First-principles data

r2SCAN+U predicts that Sn13Ni4Y3 (space group Pm-3n, No. 223) has a G of 31 GPa and a tensile modulus of 82 GPa.

r²SCAN predicts that W3TiCsSi8N16 (space group P-6m2, No. 187) has a net magnetic moment μ of 0.0 Bohr magnetons per atom.

r²SCAN predicts that the (111) surface of ScCu4Ag (space group F-43m) has an adsorption energy of the undissociated CH4 molecule with the r²SCAN meta-GGA of -0.06 eV.

r²SCAN predicts that NiFe2Si3 (space group Cmmm, No. 65) has a bulk modulus K of 224 GPa.

r2SCAN+rVV10 predicts that MoSi2N4 (space group R3m, No. 160) has a mass per unit volume of 4.80 g/cm³, an energy above the convex hull of competing phases of 28 meV atom⁻¹ and a cohesive energy (E_coh) of 6.11 eV per atom.

r2SCAN+rVV10 predicts that VMgLiO4 (space group Cmcm, No. 63) has a G of 62 GPa and a tensile modulus of 155 GPa.

r²SCAN gives a V_C^0 center in TaPaC2 (space group Pnma, No. 62) a net magnetic moment of the vacancy supercell relative to the pristine supercell of 0.00 μB.

r²SCAN predicts that the (0 1 1) facet of TiSbTe (space group Immm, No. 71) has a surface energy per unit area of 0.4 J m-2.

r²SCAN predicts that Ni3FeSi8 (space group Pm-3m, No. 221) has an E_f of -0.4 eV per atom.

r2SCAN+rVV10 predicts that the (110) surface of CoTe3 (space group Im-3) has a surface energy per unit area of 0.4 J m-2.

RPBE gives the (010) surface of V3Co2B4 (space group Immm) a RPBE ΔE_ads(*O) of -0.65 eV, a RPBE-calculated adsorption energy E_ads for CO of -1.62 eV and a RPBE ΔΔE_ads (O − CO) of 0.97 eV.

r2SCAN+rVV10 predicts that SnBaS3 (space group Pnma, No. 62) has a net magnetic moment μ of 0.0 Bohr magnetons per atom.

r²SCAN predicts that CaO2 (space group Pa-3, No. 205) has an energy gain upon hole self-trapping of 1.17 eV and a depth of the hole polaron level of 2.70 eV.

r²SCAN predicts that Ba18Y11BiMo6O54 (space group C2/m) has a mass per unit volume of 6.07 g/cm³, an energy above the convex hull of competing phases of 25 meV atom⁻¹ and a cohesive energy (E_coh) of 6.11 eV per atom.

r2SCAN+rVV10 predicts that Zn2Hg2TeSe3 (space group C2, No. 5) has a donor level depth EC − ED (hydrogenic model) of 2.4 meV, an aB* of a hydrogen-like donor of 181.3 Å and an effective static dielectric constant seen by a point charge of 16.3.

HSE06 gives HfAl2BaO6 (space group C2, No. 5) a calculated bandgap of 6.2 eV.

r2SCAN+rVV10 predicts that La2GeS (space group R-3m) (no spin) has an E_f of -1.7 eV per atom.

r2SCAN+rVV10 gives AlBe2SbTe2 (space group Cmc2_1, No. 36) a bulk modulus K of 58 GPa.

r²SCAN predicts that Cr3C6Te4 (space group P-3m1, No. 164) has a mean atomic volume of 20 A^3/atom.

r²SCAN predicts that Tl2Pd5Y (space group I4/mmm, No. 139) has a mean atomic volume of 20 A^3/atom.

RPBE predicts that the (001) surface of PdPt2Ag12Au21 (space group Pmmm) has a RPBE-calculated adsorption energy E_ads for CO of -0.20 eV, a RPBE-calculated adsorption energy E_ads for COOH of -0.08 eV and a CO adsorption energy minus COOH adsorption energy using the RPBE functional of -0.12 eV.

PBEsol gives PbTlZr16C8Te6 (space group Amm2, No. 38) a bulk modulus K of 141 GPa.

r²SCAN predicts that Ni8TiZr7BAs7 (space group Cm, No. 8) has a bulk modulus K of 170 GPa.

the study of a defect (r2SCAN, against HSE06's band edges) predicts that a N_O center in Pd2La2O7 (space group Fd-3m, No. 227) has a defect formation energy for a midgap Fermi level, minimized over the allowed atomic chemical potentials of 4.20 eV.

r²SCAN gives Ti2ZnO4 (space group R3m, No. 160) a maximum atomic magnetic moment μ_max of 0.63 μB, a magnetisation μ0M of 0.00 T, a modulus of the electron spin polarization P(EF) of 0.00 % and a lowest energy among non-FM spin configurations, referenced to FM of -9 meV per magnetic atom.

r²SCAN predicts that AgO2 (space group Pa-3) has a mass per unit volume of 7.19 g/cm³, an energy above the convex hull of competing phases of 415 meV atom⁻¹, a cohesive energy (E_coh) of 2.55 eV per atom and a density of states at the Fermi energy of 0.62 per eV per atom.

r²SCAN gives MnRh2Hg (space group P21/m) a net magnetic moment μ of 0.0 Bohr magnetons per atom.

r²SCAN predicts that a V_Se^0 center in Al2Ca4Sb2Se3 (space group P-3m1, No. 164) has a net magnetic moment of the vacancy supercell relative to the pristine supercell of 0.00 μB.

r²SCAN gives GdGe39PSe8S31 (space group P1) a G of 17 GPa and a tensile modulus of 41 GPa.

the study of adsorption in HSE06 (starting from r2SCAN's structures) predicts that the (3 1 3) facet of Cd9Au2PtPd6 (space group Cmmm, No. 65) has a hydrogen adsorption energy calculated with the HSE06 hybrid functional of -0.28 eV, a sulfur adsorption energy calculated with the HSE06 hybrid functional of -0.71 eV and an E_ads(H) − E_ads(S) (HSE06) of 0.42 eV.

r2SCAN+rVV10 predicts that CsHf2Zr2N5 (space group R-3m) has a bulk modulus K of 172 GPa.

r2SCAN+rVV10 predicts that the (2 0 1) facet of Zn3GeTe5 (space group P1, No. 1) (remark: may be polar) has a surface energy per unit area of 0.5 J m-2.